Computed values

According to r2SCAN+rVV10, monoclinic Ba$_2$AlSiP (No. 11) has a per-atom electron population of the occupied Ba(5p) states of 6.0, a mean energy of the filled barium 5p states measured from the valence band edge of -13.30 eV, a per-atom electron population of the occupied Al(3p) states of 2.2, a per-atom electron population of the occupied Si(3p) states of 3.7, a mean energy of the filled silicon 3p states measured from the valence band edge of -1.23 eV and a per-atom electron population of the occupied P(3p) states of 4.7.
According to r2SCAN+U, rhombohedral KBa$_4$Np$_3$O$_{12}$ (No. 148) has a per-atom electron population of the occupied Np(5f) states of 3.7, a mean energy of the filled neptunium 5f states measured from the valence band edge of -1.77 eV, a per-atom electron population of the occupied O(2p) states of 4.8 and a mean energy of the filled oxygen 2p states measured from the valence band edge of -3.19 eV.
According to DFT (r2SCAN), orthorhombic V$_5$Ru$_6$Ir (No. 71) has a per-atom electron population of the occupied V(3d) states of 3.8, a vanadium 3d band centre (filled states only, Fermi level at zero) of -2.68 eV, a per-atom electron population of the occupied Ru(4d) states of 7.3, a ruthenium 4d band centre (filled states only, Fermi level at zero) of -3.24 eV, a per-atom electron population of the occupied Ir(5d) states of 7.8 and an iridium 5d band centre (filled states only, Fermi level at zero) of -3.81 eV.
According to DFT (r2SCAN), monoclinic Ca$_8$Mg$_2$Ir (No. 12) has a per-atom electron population of the occupied Ir(5d) states of 8.9 and an iridium 5d band centre (filled states only, Fermi level at zero) of -1.97 eV.
At the r2SCAN+rVV10 level, orthorhombic CaPdSb$_2$ (No. 63) shows a per-atom electron population of the occupied Pd(4d) states of 9.4, a palladium 4d band centre (filled states only, Fermi level at zero) of -3.57 eV, a per-atom electron population of the occupied Sb(5s) states of 1.7, an antimony 5s band centre (filled states only, Fermi level at zero) of -9.64 eV, a per-atom electron population of the occupied Sb(5p) states of 3.8 and an antimony 5p band centre (filled states only, Fermi level at zero) of -3.35 eV.
At the r2SCAN+U level, TlMgNpBr6 (P-31c) shows a per-atom electron population of the occupied Tl(6s) states of 2.0, a mean energy of the filled thallium 6s states measured from the valence band edge of -4.13 eV, a per-atom electron population of the occupied Tl(6p) states of 0.7, a per-atom electron population of the occupied Np(6d) states of 1.7, a per-atom electron population of the occupied Np(5f) states of 4.2 and a mean energy of the filled neptunium 5f states measured from the valence band edge of -0.32 eV.
At the DFT (r2SCAN) level, tetragonal Hf$_8$Pd$_3$Ag (No. 123) shows a per-atom electron population of the occupied Hf(5d) states of 3.0, a hafnium 5d band centre (filled states only, Fermi level at zero) of -1.83 eV, a per-atom electron population of the occupied Pd(4d) states of 9.2, a palladium 4d band centre (filled states only, Fermi level at zero) of -3.94 eV, a per-atom electron population of the occupied Ag(4d) states of 9.7 and a silver 4d band centre (filled states only, Fermi level at zero) of -5.43 eV.
According to r2SCAN+rVV10, tetragonal CsAuCl$_3$ perovskite (No. 139) has a per-atom electron population of the occupied Cs(5p) states of 6.0, a mean energy of the filled cesium 5p states measured from the valence band edge of -7.28 eV, a per-atom electron population of the occupied Au(5d) states of 9.3, a mean energy of the filled gold 5d states measured from the valence band edge of -3.38 eV, a per-atom electron population of the occupied Cl(3p) states of 5.5 and a mean energy of the filled chlorine 3p states measured from the valence band edge of -2.83 eV.